RbMg4Sb3 (P4/mmm), +1% uniaxial strain along [001] by AM05 => hole mass (harmonic mean over directions) 0.553 m_e, energy relative to the unstrained cell 0.259 meV/atom, uniaxial stress, positive in tension 0.276 GPa
monoclinic C<sub>2</sub>H<sub>6</sub>Hg (#14) by HSE06+D3 (remark: doubtful) => hole mass (harmonic mean over directions) 2.318 m_e
hexagonal InB<sub>2</sub>N<sub>3</sub> (#176) by DFT-LDA => hole mass (harmonic mean over directions) 1.629 m_e
monoclinic HfPtS<sub>2</sub>Se<sub>2</sub> (#8) by optB88-vdW (remark: doubtful) => hole mass (harmonic mean over directions) 1.401 m_e
ZrPt2Se6 (C2/m), +2.4% biaxial strain in the (001) plane by r2SCAN+D3(BJ) => hole mass (harmonic mean over directions) 0.480 m_e, energy relative to the unstrained cell 5.952 meV/atom, mean in-plane stress, positive in tension 1.735 GPa
monoclinic dibromogermane (#12) by rVV10 (remark: doubtful) => hole mass (harmonic mean over directions) 1.819 m_e
orthorhombic Al<sub>2</sub>SiO<sub>5</sub> (#63), constrained to the Al<sub>2</sub>TiO<sub>5</sub> lattice by r²SCAN => hole mass (harmonic mean over directions) 1.901 m_e
ZrTiGe2O8 (I-4) by optB86b-vdW (remark: doubtful) => hole mass (harmonic mean over directions) 1.620 m_e
Ga4P3As (R3m) by DFT-LDA => hole mass (harmonic mean over directions) 0.184 m_e
triclinic decane (#2) by r2SCAN+D3(BJ) (remark: doubtful) => hole mass (harmonic mean over directions) 2.716 m_e
orthorhombic CsMg<sub>3</sub>ZnSbAs<sub>2</sub> (#25) by TPSS => hole mass (harmonic mean over directions) 0.322 m_e
α-AgGaO2 (R-3m), -0.8% uniaxial strain along [0001] by TASK (remark: doubtful) => hole mass (harmonic mean over directions) 0.736 m_e
Ga4Al3As7 (R3) by LAK (remark: doubtful: the result may owe much to the strain of another method's geometry) => hole mass (harmonic mean over directions) 0.215 m_e
Cd2SnZn2Te5 (Cc) by r²SCAN (remark: doubtful) => hole mass (harmonic mean over directions) 0.696 m_e
triclinic C<sub>18</sub>H<sub>12</sub>N<sub>2</sub>O<sub>2</sub> (#2) by r2SCAN+D3(BJ) => hole mass (harmonic mean over directions) 3.050 m_e
tetragonal Rb<sub>2</sub>SnClBr<sub>5</sub> (#107) by vdW-DF (remark: doubtful) => hole mass (harmonic mean over directions) 1.347 m_e
monoclinic Ba<sub>2</sub>PbZr<sub>3</sub>O<sub>9</sub> (#5), +3.6% (100) biaxial strain by r²SCAN => hole mass (harmonic mean over directions) 1.253 m_e, energy relative to the unstrained cell 29.66 meV/atom, mean in-plane stress, positive in tension 8.433 GPa
monoclinic BaGe<sub>3</sub>Te<sub>4</sub> (#6), (100) in-plane biaxial strain of +1.5%, no out-of-plane cell relaxation by r²SCAN => hole mass (harmonic mean over directions) 0.499 m_e, energy relative to the unstrained cell 2.740 meV/atom, mean in-plane stress, positive in tension 0.938 GPa
Sc5C3N (P63mc) by r²SCAN (remark: doubtful: the gap is so narrow that the bands may be inverted) => hole mass (harmonic mean over directions) 1.304 m_e
orthorhombic Sr<sub>2</sub>ZrPbO<sub>6</sub> (#53) by r²SCAN (remark: doubtful) => hole mass (harmonic mean over directions) 0.776 m_e
rhombohedral Al<sub>5</sub>AgSeS<sub>7</sub> (#160) by GGA-PBEsol => hole mass (harmonic mean over directions) 0.870 m_e
InSiO3 (P-31m), -3% uniaxial strain along [1-100], other dimensions held by mBJ => hole mass (harmonic mean over directions) 1.240 m_e
monoclinic Li<sub>8</sub>TeSe<sub>3</sub>O<sub>16</sub> (#3) by r²SCAN (remark: doubtful) => hole mass (harmonic mean over directions) 3.444 m_e
zinc-blende CdS (F-43m), +3% uniaxial strain along [110], other dimensions held by r²SCAN => hole mass (harmonic mean over directions) 0.363 m_e, energy relative to the unstrained cell 6.208 meV/atom, uniaxial stress, positive in tension 2.579 GPa [measured: unstrained CdS (phase not stated): hole mass 0.8 m_e (weighted average)]